| compound | symmetry | functional | result |
|---|---|---|---|
| K3CePu2S6 | C2/m | r²SCAN+rVV10 | electron effective mass along [010] 8.2 m₀; electron effective mass along the a axis 13 m₀ |
| CdReO4Cl | C2/m, No. 12 | r2SCAN | electron effective mass along [010] 2.2 m₀; electron effective mass m_e* at 3° to [101] 6.0 m₀; electron effective mass m_e* at 7° to [10−1] 24 m₀ |